First-principles data

- the gas-phase silylation MoI4 + SiH2Cl2 → Mo(SiHCl2)I3 + HI: ωB97X-D3(BJ) Mo-Si distance (new bond in the first product) 2.43 Å, Mo-Si Mayer bond order (new bond in the first product) 1.00, Hirshfeld charge on the Mo in the first product 0.30 e, H-I distance (new bond in the second product) 1.61 Å, H-I Mayer bond order (new bond in the second product) 0.99
- MoCl$_{5}$ + Si$_{2}$Cl$_{6}$ → Mo(SiCl$_{3}$)Cl$_{4}$ + SiCl$_{4}$ (silylation, gas phase): ωB97X-D3(BJ) (remark: an atom bridges the metal and another atom in the product) Mo-Si distance (new bond in the first product) 2.50 Å, Mo-Si Mayer bond order (new bond in the first product) 0.90, Hirshfeld charge on the Mo in the first product 0.51 e